Simulation summary

Si hopping along Si¹⁺-O-Si⁴⁺ at a Si(111)/SiO2 interface, model A (across 17: Si-O-Si 139°)
functional: r²SCAN (VASP, relaxed, arrangements: 10, mesh: 3)
formation energy referenced to the atom in crystalline Si: 3.40 eV